Formula & Case & Method & Remark & Result \\
\hline
gaseous MgMe(NH2) & name: amido(methyl)magnesium & r²SCAN-D4//ωB97X-D3(BJ) & not checked against measurements & vertical ionization energy 8.32 eV; adiabatic ionization energy 8.25 eV \\
gaseous SiH2(NMe3) & name: dihydrido(trimethylamine)silicon & ωB97M-V//ωB97X-D3(BJ) & not checked against measurements & vertical ionization energy 7.24 eV; adiabatic ionization energy 6.65 eV \\
gaseous Pd(O2CH)2 & name: bis(formato)palladium & PBE0-D3(BJ)//ωB97X-D3(BJ) & not checked against measurements & vertical ionization energy 9.97 eV; adiabatic ionization energy 9.89 eV; vertical electron affinity 1.27 eV; adiabatic electron affinity 2.43 eV; anion vertical detachment energy 3.55 eV \\
gaseous POF3 & name: phosphoryl fluoride & PBE0-D3(BJ)//ωB97X-D3(BJ) & not checked against measurements & vertical ionization energy 13.24 eV; adiabatic ionization energy 12.32 eV; adiabatic electron affinity 0.24 eV; anion vertical detachment energy 3.29 eV \\
gaseous NbO2Br & name: bromodioxoniobium & B2GP-PLYP-D3(BJ)//ωB97X-D3(BJ) & not checked against measurements; spin-contaminated & vertical ionization energy 11.39 eV \\
gaseous SnF4(CO) & name: carbonyltetrafluorotin & B2GP-PLYP-D3(BJ)//ωB97X-D3(BJ) & not checked against measurements & vertical ionization energy 14.37 eV; vertical electron affinity 0.99 eV; adiabatic electron affinity (the anion is in loosely held pieces) 2.31 eV; anion vertical detachment energy (the anion is in loosely held pieces) 4.09 eV \\
gaseous HfF3Cl & name: chlorotrifluorohafnium & B2GP-PLYP-D3(BJ)//ωB97X-D3(BJ) & not checked against measurements & vertical ionization energy 12.61 eV; adiabatic ionization energy 12.03 eV; adiabatic electron affinity 0.62 eV; anion vertical detachment energy 2.23 eV \\
gaseous Si(nBu)Cl2 & name: butyldichlorosilicon & B2GP-PLYP-D3(BJ)//ωB97X-D3(BJ) & not checked against measurements & vertical ionization energy 8.10 eV; adiabatic ionization energy 6.75 eV; vertical electron affinity 1.21 eV; anion vertical detachment energy 2.88 eV \\